First-principles data

ZrSiC2 [P3m1, #156], ε_biax = +0.75% in the (0001) plane / r²SCAN / strain normal to the (0001) plane: -0.554 %